Computed values

| Crystal | Space group | Method | Result |
|---|---|---|---|
| Li2AlRhO4 | C2/m | r2SCAN | volume 8.7 A^3/atom |
| SrPtGeO5 | C2/c, No. 15 | r2SCAN | number of electrons in occupied 2p states per O atom 5.0; mean energy of the filled oxygen 2p states measured from the valence band edge -4.39 eV |